DFT results

HfTi2TaN4 in P2/m by DFT-r2SCAN -> density of states at the Fermi level 0.41 per eV per atom
ZrCu2Zn20 in #227 by DFT-r2SCAN -> density of states at the Fermi level 0.30 per eV per atom
Sc3RhGaAl2Sn2 in #38 by DFT-r2SCAN -> G-modulus 60.5 GPa, elastic modulus (E) 149 GPa, Poisson ratio 0.23, density 5.70 g/cm3, bulk modulus under hydrostatic loading 92.8 GPa, universal anisotropic index 0.20
La4Bi2N2Se in #12 by r2SCAN+rVV10 -> density of states at the Fermi level 0.23 per eV per atom
Y4PdIn in F-43m by DFT-r2SCAN -> net spin moment 0.1 μB per atom
MgPd6Zn in #123 by DFT-r2SCAN -> plasma energy 5.47 eV, vF,rms 4.09 ×10⁵ m/s, ρλ 8.17 ×10⁻¹⁶ Ω m², smallest intraband plasma frequency 5.32 eV, largest principal plasma frequency 5.55 eV, ρ × λ (best axis) 8.02 ×10⁻¹⁶ Ω m²
Mg2TaRh5B2 in #127 by DFT-r2SCAN -> plasma energy 2.86 eV, vF,rms 4.19 ×10⁵ m/s, ρλ 28.2 ×10⁻¹⁶ Ω m², smallest intraband plasma frequency 2.74 eV, largest principal plasma frequency 3.08 eV, ρ × λ (best axis) 20.8 ×10⁻¹⁶ Ω m²
Ba2AuBi in #225 by r2SCAN+rVV10 -> mean Ba Bader volume 28.5 Å3, mean Au Bader volume 37.7 Å3, mean Bi Bader volume 47.1 Å3
C12H16I3KMnO15 in #1 by r2SCAN+U+rVV10 -> mean local plus induced spin moment per Mn atom 5 μ_B
YScGa in #62 by DFT-r2SCAN -> minimum scandium–gallium bond distance d_min 2.83 Å, minimum yttrium–gallium bond distance d_min 3.12 Å
Ca2MgRhO6 in P21/c by DFT-r2SCAN -> average Bader charge of Ca 1.61 e, average Bader charge of Mg 1.76 e, average Bader charge of Rh 2.00 e, average Bader charge of O -1.16 e
RbTlOsCl6 in C2 by r2SCAN+rVV10 -> cell volume per atom 30 A^3/atom
LiC2O2 in C2/m by r2SCAN shifted to the HSE06 gap -> refractive index n (λ → ∞) 1.80, electronic part of the relative permittivity (εel) 3.24, RI at 589 nm 1.86, long-wavelength birefringence 0.486, double refraction for 589 nm light 0.550, Abbe number 17
LaRuRh2Ga4 in #166 by DFT-r2SCAN -> wavelength of the reflectance dip 580 nm, reflectance R(λ_dip) 44 %
Cr2Se9 in #15 by r2SCAN+rVV10 -> occupation n_3d per Cr atom 4.9, band center ε_3d − E_VBM of occupied Cr states -2.47 eV, occupation n_4p per Se atom 4.2, band center ε_4p − E_VBM of occupied Se states -3.41 eV
ScRuSi in #189 by DFT-r2SCAN -> interband imaginary permittivity ε″ at 3 eV 23, interband imaginary permittivity ε″ at 5 eV 9.6